## indium gallium zinc oxide [P2/m], complex of tin at the indium position and a gallium antisite on the zinc site, compositionally ordered alloy
HSE06 results
net spin moment (charge +2): 0 μB

## 4H-carborundum, complex of an oxygen interstitial and aluminum at the silicon position
HSE06 results
net spin moment (charge +1): 0 μB
net spin moment (charge 0): 1 μB
net spin moment (charge -1): 0 μB
net spin moment (charge -3): 0 μB

## cuprite (red copper oxide), oxygen divacancy
HSE06 results
net spin moment (charge 0): 0 μB
net spin moment (charge -1): 1 μB

## ordered Hf₀.₅Zr₀.₅O₂ [Pc], complex of a hydrogen interstitial and tungsten at the hafnium position, compositionally ordered alloy
HSE06 results
net spin moment (charge +3): 0 μB
net spin moment (charge +2): 1 μB
net spin moment (charge +1): 2 μB
net spin moment (charge 0): 1 μB
net spin moment (charge -1): 2 μB
net spin moment (charge -2): 1 μB

## zinc-blende Si₀.₅Ge₀.₅, complex of a silicon monovacancy and arsenic at the silicon position, compositionally ordered alloy
HSE06 results
remark: As_Si–v_Si(+1) can rearrange into a lower defect; another spin is within 0.1 eV
net spin moment (charge +1): 2 μB

## zircon (ZrSiO₄), yttrium at the zirconium position
HSE06 results
net spin moment (charge +1): 2 μB
net spin moment (charge 0): 1 μB
net spin moment (charge -1): 0 μB

## wurtzite gallium mononitride, complex of a gallium monovacancy and carbon at the nitrogen position
HSE06 results
remark: C_N–v_Ga(0) can rearrange into a lower defect; C_N–v_Ga can rearrange into a lower defect
net spin moment (charge 0): 0 μB

## Si2N2O [Cmc21], O on N's site next to O on N's site
HSE06 results
remark: the host may rearrange around O_N–O_N(0)
net spin moment (charge 0): 0 μB

## diamond-cubic germanium, complex of an oxygen interstitial and sulfur at a substitutional site
HSE06 results
net spin moment (charge +2): 0 μB
net spin moment (charge +1): 1 μB
net spin moment (charge 0): 0 μB

## alpha-Al2O3 [R-3c], Cl on O's site next to interstitial H
HSE06 results
net spin moment (charge +2): 0 μB
net spin moment (charge 0): 0 μB

## rutile GeO2 [P42/mnm], As on Ge's site next to As on Ge's site
HSE06 results
net spin moment (charge +2): 0 μB
net spin moment (charge 0): 0 μB

## m-zirconium(IV) oxide, complex of a hydrogen interstitial and magnesium at the zirconium position
HSE06 results
net spin moment (charge -1): 0 μB
net spin moment (charge -3): 0 μB